Calculations on N3≡Ga• + NH2 near the polar-face SiO2/GaN interface (depth 0.6 Å in the GaN, Ga-polar (0001) face against SiO2, interface 1) with TASK (remark: one site in one model; shallow levels aren't counted; a lower structure may be missing; the passivant also bonds to other atoms; its depth differs with its charge) yield a lowest-energy charge state over the entire GaN bandgap of 0.00 e.
With HISS, we obtain for HfO2/GaN(0001) interface with a nearby oxygen vacancy (a-HfO2/GaN(000-1) N-face, interface 2, 3.5 Å into the a-HfO2, site bonded to 4 Hf) (remark: one site in one model; shallow levels aren't counted; includes a wider rearrangement of the stack; a nearby site is lower; a lower state of another sort isn't counted; a lower structure may be missing) a lowest-energy charge state over the entire GaN bandgap of 2 e.